{"compound": "GeS2", "space_group": "P21/c", "method": "DFT-HSE06", "theoretical smallest valence-to-conduction band separation at the same k-point [eV]": 3.45}
{"compound": "ZnInAlO4", "space_group": "Cmcm, no. 63", "method": "PBE0", "theoretical band gap Eg [eV]": 4.08}
{"compound": "rhombohedral BiAlO3", "system": "(0001) slab", "method": "DFT-r2SCAN", "specific surface energy [J/m^2]": 1.10}
{"compound": "Lu2Hf2O7", "space_group": "C2/m", "system": "interstitial Mg", "method": "the study of a defect (r2SCAN, against HSE06's band edges, with one trapped carrier's self-interaction removed)", "mid-gap defect formation energy in the most favourable chemical-potential limit [eV]": -1.61, "formation energy of the interstitial with the Fermi level at midgap, referenced to the pure element [eV]": -1.88}